[PBEsol+DMFT] C14H16Cu2N8S4 in P-1, at 2 GPa (remark: doubtful: the differences between the cells may be largely numerical noise or rounding): quasiparticle mass enhancement 1/Z = 1.058